Relaxed structures from a DFT study of dicobalt hexacarbonyl tert-butylacetylene adsorbed on TiN(111), with a full layer of O in the places of the next N, and H on one O in three

They can include metastable forms and reference structures, such as a clean host or a free molecule. Learned potentials proposed many of the starting structures, and made any amorphous part.

A slab (C12Co2H17N63O48Ti84), relaxed in r2SCAN+rVV10 with the first 84 atoms held:
226
Lattice="13.6884 0 0 -6.8442 11.8545 0 0 0 34" pbc="T T F"
O 4.563 0 5
O 1.629 0.565 5
O 12.385 1.129 5
O 9.452 1.694 5
O 6.518 2.258 5
O 3.585 2.822 5
O 0.652 3.387 5
O -2.281 3.951 5
O 8.474 4.516 5
O 5.541 5.08 5
O 2.607 5.645 5
O -0.326 6.21 5
O -3.259 6.774 5
O 7.496 7.338 5
O 4.563 7.903 5
O 1.63 8.467 5
O -1.304 9.032 5
O -4.237 9.597 5
O 6.518 10.161 5
O 3.585 10.726 5
O 0.652 11.29 5
Ti 9.126 0 5.95
Ti 6.192 0.565 5.95
Ti 3.259 1.129 5.95
Ti 0.326 1.694 5.95
Ti 11.081 2.258 5.95
Ti 8.148 2.822 5.95
Ti 5.215 3.387 5.95
Ti 2.281 3.951 5.95
Ti -0.652 4.516 5.95
Ti 10.103 5.08 5.95
Ti 7.17 5.645 5.95
Ti 4.237 6.21 5.95
Ti 1.304 6.774 5.95
Ti -1.63 7.338 5.95
Ti -4.563 7.903 5.95
Ti 6.192 8.467 5.95
Ti 3.259 9.032 5.95
Ti 0.326 9.597 5.95
Ti -2.607 10.161 5.95
Ti -5.541 10.726 5.95
Ti 5.215 11.29 5.95
N 0 0 7.17
N 10.755 0.565 7.17
N 7.822 1.129 7.17
N 4.889 1.694 7.17
N 1.956 2.258 7.17
N -0.978 2.822 7.17
N 9.777 3.387 7.17
N 6.844 3.951 7.17
N 3.911 4.516 7.17
N 0.978 5.08 7.17
N -1.956 5.645 7.17
N 8.8 6.21 7.17
N 5.867 6.774 7.17
N 2.933 7.338 7.17
N 0 7.903 7.17
N -2.933 8.467 7.17
N 7.822 9.032 7.17
N 4.889 9.597 7.17
N 1.956 10.161 7.17
N -0.978 10.726 7.17
N -3.911 11.29 7.17
Ti 4.563 0 8.389
Ti 1.629 0.565 8.389
Ti 12.385 1.129 8.389
Ti 9.452 1.694 8.389
Ti 6.518 2.258 8.389
Ti 3.585 2.822 8.389
Ti 0.652 3.387 8.389
Ti -2.281 3.951 8.389
Ti 8.474 4.516 8.389
Ti 5.541 5.08 8.389
Ti 2.607 5.645 8.389
Ti -0.326 6.21 8.389
Ti -3.259 6.774 8.389
Ti 7.496 7.338 8.389
Ti 4.563 7.903 8.389
Ti 1.63 8.467 8.389
Ti -1.304 9.032 8.389
Ti -4.237 9.597 8.389
Ti 6.518 10.161 8.389
Ti 3.585 10.726 8.389
Ti 0.652 11.29 8.389
N 9.126 0.002 9.613
N 6.2 0.564 9.612
N 3.261 1.124 9.611
N 0.324 1.695 9.613
N 11.088 2.258 9.614
N 8.151 2.818 9.612
N 5.214 3.388 9.611
N 2.288 3.952 9.612
N -0.651 4.512 9.613
N 10.102 5.082 9.614
N 7.178 5.645 9.613
N 4.239 6.206 9.611
N 1.302 6.776 9.612
N -1.623 7.338 9.613
N -4.561 7.899 9.613
N 6.191 8.469 9.613
N 3.267 9.033 9.612
N 0.328 9.592 9.612
N -2.609 10.161 9.612
N -5.535 10.725 9.613
N 5.218 11.287 9.613
Ti 10.76 0.563 10.835
Ti 4.895 1.688 10.831
Ti 1.959 2.257 10.832
Ti 9.784 3.384 10.835
Ti 6.849 3.949 10.834
Ti 3.917 4.515 10.848
Ti 0.982 5.077 10.832
Ti -1.952 5.644 10.837
Ti 5.872 6.769 10.834
Ti 2.937 7.339 10.83
Ti -2.928 8.462 10.835
Ti 7.825 9.03 10.834
Ti 1.962 10.158 10.833
Ti -0.975 10.723 10.833
Ti -3.906 11.288 10.85
Ti -6.837 11.851 10.838
Ti 7.828 1.128 10.851
Ti -0.972 2.821 10.854
Ti 8.805 6.209 10.853
Ti 0.005 7.902 10.851
Ti 4.895 9.597 10.851
N 1.641 0.553 12.066
N 12.391 1.139 12.072
N 9.446 1.688 12.069
N 6.533 2.247 12.064
N 3.591 2.831 12.061
N 0.644 3.381 12.066
N -2.269 3.941 12.071
N 8.48 4.525 12.07
N 5.532 5.077 12.063
N 2.62 5.636 12.063
N -0.32 6.22 12.067
N -3.268 6.767 12.07
N 7.509 7.328 12.069
N 4.569 7.914 12.067
N 1.622 8.463 12.065
N -1.29 9.021 12.068
N -4.231 9.604 12.069
N 6.51 10.155 12.069
N 3.6 10.715 12.069
N 0.659 11.299 12.066
N -2.287 11.846 12.063
Ti 6.122 0.535 13.246
Ti 3.273 1.199 13.234
Ti 5.282 3.343 13.233
Ti 2.209 3.925 13.246
Ti 1.368 6.72 13.244
Ti -2.542 10.108 13.247
Ti 2.346 11.801 13.25
Ti 0.393 1.642 13.252
Ti 11.007 2.231 13.261
Ti 8.165 2.896 13.254
Ti -0.632 4.591 13.25
Ti 10.168 5.028 13.255
Ti 7.095 5.615 13.253
Ti 4.256 6.286 13.251
Ti -1.705 7.31 13.254
Ti -4.544 7.978 13.255
Ti 6.258 8.414 13.25
Ti 3.184 9.004 13.251
Ti 0.345 9.674 13.25
Ti -5.615 10.696 13.253
Ti 5.235 11.367 13.256
O 10.762 0.56 14.269
O 4.896 1.687 14.259
O 1.973 2.257 14.276
O 9.782 3.384 14.271
O 6.847 3.943 14.272
O 0.991 5.08 14.267
O -1.946 5.642 14.269
O 5.87 6.771 14.264
O 2.937 7.334 14.261
O -2.926 8.466 14.27
O 7.828 9.029 14.27
O 1.962 10.157 14.266
O -0.972 10.724 14.269
O -6.833 11.853 14.272
O 7.829 1.121 14.371
O -0.969 2.822 14.38
O 3.913 4.523 14.368
O 8.797 6.205 14.387
O 0.007 7.9 14.382
O 4.892 9.589 14.383
O -3.906 11.283 14.382
H 7.826 1.111 15.337
H -0.923 2.861 15.343
H 3.869 4.499 15.337
H 8.75 6.197 15.35
H 0.013 7.9 15.344
H 4.883 9.566 15.346
H -3.916 11.255 15.345
H 4.087 2.562 15.832
H 1.897 0.841 16.756
C 4.021 2.844 16.872
O 0.379 3.703 16.941
H -2.405 11.84 16.87
O 6.823 5.628 17.096
O 3.645 6.851 17.23
O 7.366 1.425 17.251
C 1.442 3.863 17.331
C 6.232 4.742 17.509
C 3.406 5.765 17.488
C 6.573 2.158 17.641
C 1.879 0.647 17.832
C -2.591 11.707 17.941
C 3.73 2.245 18.035
Co 3.048 4.09 18.002
H -5.274 11.467 18.001
H -2.979 10.699 18.11
Co 5.385 3.312 18.171
H 1.121 1.297 18.272
C 3.255 0.893 18.476
H -1.631 11.786 18.453
C 2.674 4.266 19.735
C 5.602 3.367 19.942
C 3.148 0.775 19.994
H -4.039 11.631 20.271
H 2.437 1.5 20.394
H 4.116 0.946 20.468
O 2.436 4.358 20.848
O 5.732 3.381 21.077
